crystal, system, method, remark, C_Q (e²qQ/h) of ¹⁷O [MHz]
amorphous InGaZnO4 (cooled at 3 K/ps), "O atom (bonded to 1 In, 1 Ga and 1 Zn; 3.58 Å from the defect) at an O vacancy (charge 0; the missing O was bonded to 1 In, 1 Ga and 1 Zn; nearest metals In at 1.7 Å, Zn at 2.0 Å, Ga at 2.1 Å, Zn at 2.8 Å and Ga at 3.1 Å)", HSE06 on r2SCAN geometries, such values missed their lab check; a learned potential made the glass; it may ionize in a larger cell, 5.11